Computed values

zirconium hafnium niobium nitride (ZrHfNbN3) (space group P3m1), under biaxial strain of -2.25% in the (0001) plane by r2SCAN meta-GGA (remark: without LO-TO splitting) -> highest phonon wavenumber at q = 0 (without LO–TO splitting) 554 cm-1
K6OTe2 (space group Fm-3m) by LAK -> volume per atom 34.0 Å³ per atom
lithium barium arsenide (LiBaAs) (space group P63/mmc) by HSE03 -> computed min. direct gap 1.389 eV
titanium platinum phosphide (TiPt5P) (space group P4/mmm), +0.75% shear deformation between [110] and [001] by HSE06 hybrid DFT -> mean density of states in a window of roughly ±0.2 eV centred on EF 0.406 states/eV per atom, energy relative to the unstrained structure 0.127 meV atom⁻¹, τ 0.378 GPa
BeCdGeS3O (space group P1) by r2SCAN meta-GGA (remark: without LO-TO splitting) -> highest phonon wavenumber at q = 0 (without LO–TO splitting) 802 cm-1
cadmium orthosilicate (Cd2SiO4) (space group I-42m) by GGA-PBEsol -> volume per atom 15.2 Å³ per atom
Ta-Ag-Al compound Ta2AgAl5 (space group P4/mmm) by HSE06 hybrid DFT -> computed electronic band gap 0.00 eV
SrMgC2O6 (space group R-3), +2% biaxial strain in the (0001) plane by r2SCAN meta-GGA -> lattice constant a 5.011 angstrom, c 16.08 angstrom, mass density 3.305 g cm⁻³, mean nearest-neighbour (NN) spacing 1.498 angstrom, shortest Sr–X distance (X in the first shell) 2.587 angstrom, maximum distance from Sr to its first-shell neighbors 2.587 angstrom
Mg-Sc-Au compound Mg2ScAu (space group P4mm) by GGA-PBEsol -> elastic stiffness c33 61.53 GPa, elastic stiffness c44 47.18 GPa, intraband plasma frequency ωp (isotropic average) 4.617 eV, intraband plasma frequency ωp (E ∥ ab) 4.541 eV, intraband plasma energy for polarisation parallel to the c axis 4.766 eV, ρ0λ averaged over transport directions 13.90 10⁻¹⁶ Ω m²
Ru-Pt compound RuPt5 (space group Cmmm) by PET-OMat-S (machine-learned potential) -> Hill-averaged shear modulus GH 78.25 GPa, Young's modulus (Voigt–Reuss–Hill average) 211.7 GPa, Hill-averaged Poisson ratio 0.353, longitudinal wave velocity of the polycrystalline aggregate 4.202 km/s, polycrystalline transverse sound velocity 2.005 km/s, Debye characteristic temperature from elastic data 270.4 K
Hf-Mn-Au compound HfMnAu4 (space group P4/mmm), pressure: 8 GPa by MACE-MPA-0 (machine-learned potential) -> volume per atom 17.1 Å³ per atom
Mo-Cu compound MoCu2 (space group Fd-3m) by r2SCAN meta-GGA -> mass density 9.777 g cm⁻³, mean nearest-neighbour (NN) spacing 2.511 angstrom, lattice constant a 6.717 angstrom, average distance from the Cu site to its 6 nearest neighbors 2.375 angstrom
Ti-Mo-Pt compound Ti3Mo2Pt (space group P4/mmm) by HSE06 hybrid DFT -> computed electronic band gap 0.00 eV
ZnPbSn2P3Sb (space group P1), under biaxial strain of -0.5% in the (100) plane by r2SCAN meta-GGA -> frequency of the lowest Γ-point optical mode (negative values denote imaginary frequencies) 55.00 cm-1
AuBPAs (space group Pmm2) by r2SCAN meta-GGA -> volume per atom 16.4 Å³ per atom
ordered In0.25Al0.75P0.75As0.25 (space group Pmm2) by r2SCAN meta-GGA -> lattice constant a 3.980 angstrom, b 3.981 angstrom, c 11.27 angstrom, mass density 3.381 g cm⁻³, mean nearest-neighbour (NN) spacing 2.413 angstrom, shortest P–X distance (X in the first shell) 2.381 angstrom
Ag-Co compound Ag5Co (space group P4/mmm) by PET-OMat-S (machine-learned potential) -> formation energy 0.17 eV/atom
RbGeAs (space group P3m1) by sX-LDA -> computed min. direct gap 0.473 eV
Ti-Zn-Pd compound Ti4ZnPd (space group Cmmm) by r2SCAN meta-GGA -> mass density 6.261 g cm⁻³, mean nearest-neighbour (NN) spacing 2.781 angstrom, lattice constant a 4.148 angstrom, b 11.20 angstrom, c 4.149 angstrom, average distance from the Zn site to its 12 nearest neighbors 2.832 angstrom
Sb3Ga2PAs4 (space group Imm2) by r2SCAN meta-GGA -> mean density of states in a window of roughly ±0.2 eV centred on EF 0.279 states/eV per atom
defect chalcopyrite manganese gallium sulfide, under biaxial strain of +1.5% in the (001) plane by DD-r2SCANH -> magnetization M 0.71 μB/atom
ordered K0.75Na0.25CN (space group Fmm2) by MS2 (remark: doubtful: it includes the strain energy of another functional's geometry) -> enthalpy of mixing ΔH_mix from the Pmmn end members NaCN and KCN 9.523 meV atom⁻¹
ordered Pb2ZnS1.5Se1.5 (space group C2/m) by MACE-MPA-0 (machine-learned potential) -> Hill-averaged shear modulus GH 14.39 GPa, Young's modulus (Voigt–Reuss–Hill average) 37.00 GPa, Hill-averaged Poisson ratio 0.285, longitudinal wave velocity of the polycrystalline aggregate 2.711 km/s, polycrystalline transverse sound velocity 1.486 km/s, Debye characteristic temperature from elastic data 163.5 K
titanium silver fluoride (TiAgF6) (space group P-1) by HSE06 hybrid DFT -> maximum local spin moment 0.710 μ_B